compound  case  theory  remark  result
the reaction RuO(PhEt)* → Ru(PhEt)* + O* on Ru(10-11)  PhEt: ethylbenzene  harmonic transition-state theory on r2SCAN+rVV10//rev-vdW-DF2  the same calculation in rev-vdW-DF2 missed its lab check on barriers; an adsorbate's ring lies on the surface, and has nearly left its metal  log10 of the forward rate constant in s⁻¹ at 200 °C 7.9; log10 of the forward rate constant in s⁻¹ at 300 °C 8.9; log10 of the forward rate constant in s⁻¹ at 400 °C 9.6
the reaction BH2OC(CH3)(CHC(CH3)(O))* → BHOC(CH3)(CHC(CH3)(O))* + H* on Mo(111)  -  harmonic transition-state theory on r2SCAN+rVV10//rev-vdW-DF2  the same calculation in rev-vdW-DF2 missed its lab check on barriers; a lower, chelated state may have been missed  log10 of the forward rate constant in s⁻¹ at 200 °C 13.0; log10 of the forward rate constant in s⁻¹ at 300 °C 13.1; log10 of the forward rate constant in s⁻¹ at 400 °C 13.1
oxygen-assisted abstraction Ir(CH$_2$CHCH$_2$)(CO)$_3$* + O* → Ir(CO)$_3$* + CH$_2$CH(CH$_2$)O* on Ir(111) precovered with 7.4 O per nm²  cell cross-section 1.61 nm^2  harmonic transition-state theory on r2SCAN+rVV10//rev-vdW-DF2  the same calculation in rev-vdW-DF2 missed its lab check on clean surfaces' barriers; a ligand is bound by another atom than usual; an adsorbed state may be short-lived; the barrier may be far too high, as the path may not begin at the reactant's lowest pose; a lower path, on which other bonds change too, may exist; the barrier may be too low, as DFT didn't follow the whole path; a lower path may have been missed; may be too fast, as any rise to the separated fragments isn't counted  log10 of the forward rate coefficient in s⁻¹ per surface site at 200 °C, for unit coverages of the reactants -16.0; log10 of the forward rate coefficient in s⁻¹ per surface site at 300 °C, for unit coverages of the reactants -10.7; log10 of the forward rate coefficient in s⁻¹ per surface site at 400 °C, for unit coverages of the reactants -6.9
reaction Rh(acac)(cod)* → Rh(acac)* + cod* on Rh(211) precovered with 11.2 H per nm²  1.78 nm² cell, acac: acetylacetonate, cod: 1,5-cyclooctadiene  harmonic transition-state theory on optB88-vdW//rev-vdW-DF2  the same calculation in rev-vdW-DF2 missed its lab check on clean surfaces' barriers; a lower path may have been missed; only an estimate, as no saddle converged; may be too fast, as any rise to the separated fragments isn't counted  log10 of the forward rate constant in s⁻¹ at 200 °C 4.3; log10 of the forward rate constant in s⁻¹ at 300 °C 5.8; log10 of the forward rate constant in s⁻¹ at 400 °C 6.8; log10 of the unblocked reaction probability per gas-surface encounter at 300 °C (no blocking by the layer) 0.0